First-principles data

With PBEsol, we obtain for Rh₈In in I4/mmm, tetragonal a volume of 14.1 Å³/atom. With HSE06, we obtain for the (0001) facet of Ba₃RuN₃ in P6₃/m, hexagonal (10.9-Å-thick slab) an electron affinity of 2.20 eV. With HISS, we obtain for Ta₃Mo₄ in R3̄m, rhombohedral a density of states within about 0.2 eV of the Fermi level of 0.408 states/eV per atom. With PET-OMAD-S (machine-learned potential), we obtain for Ag₆Cu in R3̄, rhombohedral (remark: without LO-TO splitting) a highest zone-center phonon frequency of 176 cm-1. Calculations on neutral V_{B} in Co₃BSn in Pm3̄m, cubic (periodic cell with 35 atoms) with r²SCAN yield a mean outward shift of the defect site's first shell of neighbours of -0.088 Å and a largest shift of a host atom of 0.103 Å. With r²SCAN, we obtain for Ge_{P} in Al₃N₂P in I4̄m2, tetragonal (on 1 of 9 sublattice sites) a substitution energy of 2.52 eV. Calculations on In₂SSe₂ in C2/m, monoclinic with HSE06+D3(BJ) (remark: doubtful: it includes the strain energy of another functional's geometry) yield a formation energy of -0.63 eV/atom. With r2SCAN-L, we obtain for neutral Se_{Rh} in LaRh₆Se₈ in R3̄, rhombohedral (periodic cell with 30 atoms) a density of states within about 0.4 eV of the Fermi level of 0.453 states/eV per atom.